When H in Rh with 5 ppm Ir at 160 °C is calculated with LDA, the activation energy for migration is 0.557 eV, the trap binding energy is -0.00795 eV, the log₁₀[D_app/(m² s⁻¹)] is -12.81 and the base-10 logarithm of the permeability coefficient in mol/(m s Pa^½) is -12.70.